First-principles data

formula  space group  case  method  energy relative to the unstrained cell [meV/atom]  uniaxial stress, positive in tension [GPa]
hexagonal Sr2Y2CP2  P-6m2, No. 187  [1-100] axis strained by +3%, remaining dimensions unchanged  PET-MAD-S 1.6 (machine-learned potential)  7.424  2.875